When MnNb in Cmmm (on the lattice of WMn) is calculated with GGA-PBEsol, the density of states within about 0.2 eV of the Fermi energy is 1.152 states/eV per atom, the ⟨v$_F$⟩ is 3.809 10⁵ m/s, the spin polarisation in the vicinity of the Fermi level is 36.60 % and the maximum spin magnetic moment on a single atom is 0.569 μ_B.
When NbTiSi$_4$ in F222 (+1% biaxial strain in the (100) plane) is calculated with revPBE, the density of states within about 0.2 eV of the Fermi energy is 0.271 states/eV per atom.
We ran GGA-PBEsol on PtPd$_5$Ge$_3$ in Amm2 (+3% biaxial strain in the (001) plane, other dimensions held) and found that its density of states within about 0.2 eV of the Fermi energy is 0.257 states/eV per atom, its E(ε) − E(0) is 29.03 meV/atom and its ⟨σ$_∥$⟩ (tension positive) is 9.739 GPa.
We ran GGA-PBE on AlCoTeSe in P3m1 and found that its density of states within about 0.2 eV of the Fermi energy is 0.634 states/eV per atom and its ⟨v$_F$⟩ is 4.447 10⁵ m/s.
We ran rSCAN on Sn$_2$Si$_2$CGe$_3$ in Amm2 and found that its density of states within about 0.2 eV of the Fermi energy is 0.138 states/eV per atom.
When CoFe$_3$B$_4$ in Pm is calculated with PW91, the density of states within about 0.2 eV of the Fermi energy is 0.692 states/eV per atom, the spin polarisation in the vicinity of the Fermi level is -73.65 % and the maximum spin magnetic moment on a single atom is 1.225 μ_B.
We ran GGA-PBEsol on CoFeB$_2$ in Pmn2$_1$ (-1.5% uniaxial strain along [010]) and found that its density of states within about 0.2 eV of the Fermi energy is 0.653 states/eV per atom, its spin polarisation in the vicinity of the Fermi level is -72.87 %, its maximum spin magnetic moment on a single atom is 1.064 μ_B, its E(ε) − E(0) is 1.299 meV/atom and its applied uniaxial stress (σ > 0 for tension) is -3.643 GPa.
We ran vdW-DF-cx on TiNbRu4IrAl3 in Amm2 (-2.25% biaxial strain in the (100) plane, other dimensions held) (remark: doubtful) and found that its density of states within about 0.2 eV of the Fermi energy is 0.388 states/eV per atom.
We ran GGA-PBE on TiZrSi$_2$ in Pmc2$_1$ and found that its density of states within about 0.2 eV of the Fermi energy is 0.307 states/eV per atom.
We ran GGA-PBE on PtFeMn in P3m1 (on the lattice of MnFeNi) and found that its density of states within about 0.2 eV of the Fermi energy is 1.129 states/eV per atom and its ⟨v$_F$⟩ is 3.549 10⁵ m/s.
When NiCoSi$_4$ in P4/mmm is calculated with GGA-PBE, the density of states within about 0.2 eV of the Fermi energy is 0.187 states/eV per atom.
When Pt4GeSi in P-6m2 (on the lattice of Ru4GeSi) is calculated with GGA-PBE, the density of states within about 0.2 eV of the Fermi energy is 0.518 states/eV per atom.